Calculated properties

r2SCAN predicts that rhombohedral PdAl has a bulk resistivity times mean free path along the axis where the product is largest of 39.9 ×10⁻¹⁶ Ω m². r2SCAN predicts that NiPd$_{2}$Te$_{4}$ [No. 12] has a bulk resistivity times mean free path along the axis where the product is largest of 19.9 ×10⁻¹⁶ Ω m². r2SCAN+rVV10 predicts that LaYAsTe [R3m] has a bulk resistivity times mean free path along the axis where the product is largest of 29.1 ×10⁻¹⁶ Ω m². r2SCAN predicts that YZr$_{2}$Al$_{6}$ [No. 191] has a bulk resistivity times mean free path along the axis where the product is largest of 39.7 ×10⁻¹⁶ Ω m². r2SCAN gives Na$_{2}$SrGdF$_{8}$ [No. 119] a bulk resistivity times mean free path along the axis where the product is largest of 127 ×10⁻¹⁶ Ω m² and a spin polarization of the current of 100 %. r2SCAN predicts that Mg$_{2}$Ti$_{2}$Ir$_{3}$ [No. 166] has a bulk resistivity times mean free path along the axis where the product is largest of 24.4 ×10⁻¹⁶ Ω m². r2SCAN predicts that YZrCu$_{2}$Ga$_{2}$ [No. 187] has a bulk resistivity times mean free path along the axis where the product is largest of 23.7 ×10⁻¹⁶ Ω m² and a spin polarization of the current of -8 %. r2SCAN predicts that Ba3Pt2ScO9 [P-3m1] has a bulk resistivity times mean free path along the axis where the product is largest of 44.5 ×10⁻¹⁶ Ω m² and a spin polarization of the current of -99 %. r2SCAN predicts that YIrSi3 [I4mm] has a bulk resistivity times mean free path along the axis where the product is largest of 21.3 ×10⁻¹⁶ Ω m². r2SCAN predicts that FeRuAl2 [P2/m] has a bulk resistivity times mean free path along the axis where the product is largest of 34.3 ×10⁻¹⁶ Ω m². r2SCAN gives V$_{3}$AlC [No. 63] a bulk resistivity times mean free path along the axis where the product is largest of 43.7 ×10⁻¹⁶ Ω m². r2SCAN predicts that Hf4AuC2 [Cmcm] has a bulk resistivity times mean free path along the axis where the product is largest of 37.1 ×10⁻¹⁶ Ω m². r2SCAN gives Hf3Ta2Ge3 [P63/mcm] a bulk resistivity times mean free path along the axis where the product is largest of 30.4 ×10⁻¹⁶ Ω m². r2SCAN predicts that Y2Pd2In [Immm] has a bulk resistivity times mean free path along the axis where the product is largest of 31.7 ×10⁻¹⁶ Ω m². r2SCAN gives CaZn$_{6}$Al [No. 123] a bulk resistivity times mean free path along the axis where the product is largest of 15.2 ×10⁻¹⁶ Ω m². r2SCAN predicts that NbVMo$_{3}$ [No. 63] has a bulk resistivity times mean free path along the axis where the product is largest of 9.89 ×10⁻¹⁶ Ω m². r2SCAN predicts that YNi$_{2}$Ge [No. 166] has a bulk resistivity times mean free path along the axis where the product is largest of 18.2 ×10⁻¹⁶ Ω m². r2SCAN gives CoRh$_{6}$Pt$_{5}$ [No. 71] a bulk resistivity times mean free path along the axis where the product is largest of 7.42 ×10⁻¹⁶ Ω m² and a spin polarization of the current of -15 %. r2SCAN gives LaMgCu4Al2 [R-3m] a bulk resistivity times mean free path along the axis where the product is largest of 18.3 ×10⁻¹⁶ Ω m². r2SCAN predicts that DyNi4Si [Cmmm] has a bulk resistivity times mean free path along the axis where the product is largest of 15.0 ×10⁻¹⁶ Ω m². r2SCAN predicts that V$_{5}$CrMn$_{4}$ [No. 123] has a bulk resistivity times mean free path along the axis where the product is largest of 22.7 ×10⁻¹⁶ Ω m² and a spin polarization of the current of -13 %. r2SCAN predicts that Ca$_{2}$AuZn [No. 11] has a bulk resistivity times mean free path along the axis where the product is largest of 21.7 ×10⁻¹⁶ Ω m². r2SCAN gives CaRh$_{5}$P$_{2}$ [No. 71] a bulk resistivity times mean free path along the axis where the product is largest of 22.8 ×10⁻¹⁶ Ω m². r2SCAN predicts that La$_{2}$Sc$_{3}$Pt$_{4}$ [No. 14] has a bulk resistivity times mean free path along the axis where the product is largest of 42.0 ×10⁻¹⁶ Ω m².